## a-InGaZnO (In:Ga:Zn = 3:2:1), O atom (bonded to 2 Ga and 1 Zn at 1.81 to 1.95 Å), quenched sample no. 7, free of defects
HSE06 on r2SCAN geometries results
remark: such values missed their lab check; a learned potential made the glass
nuclear quadrupole coupling constant C_Q of ¹⁷O: 4.98 MHz

## gallium zinc oxide (amorphous, 1 Ga per 5 Zn), O atom (of a hydroxyl; neighbours Zn at 1.98 Å (which has 4 O), Ga at 2.04 Å (5 O); H at 0.970 Å; 0.97 Å from the defect) at interstitial H (charge -1; as a hydroxyl; nearest metals Zn at 2.4 Å, Zn at 2.4 Å, Zn at 2.5 Å, Ga at 2.6 Å and Zn at 2.8 Å)
LAK on r2SCAN geometries results
remark: such values missed their lab check; a learned potential made the glass; metals trap two of the electrons, and in HSE06 such forms are almost never as stable as charge +1
nuclear quadrupole coupling constant C_Q of ¹⁷O: -7.58 MHz
asymmetry parameter of the nuclear quadrupole interaction: 0.17